Simulation summary

Compound	System	Theory	Remark	⁶⁷Zn C_Q [MHz]	Quadrupole asymmetry parameter η
reduced-density amorphous InGaZnO4 (ρ = 5.53 g cm⁻³)	Zn atom (bonded to 4 O; 2.41 Å from the defect) at interstitial H (charge -1; as H on metal; nearest metals In at 2.0 Å, In at 2.0 Å, Zn at 2.4 Å, Zn at 2.9 Å and In at 3.1 Å)	r²SCAN	such values missed their lab check; a learned potential made the glass; usually not the lowest form at this charge	22.7	0.33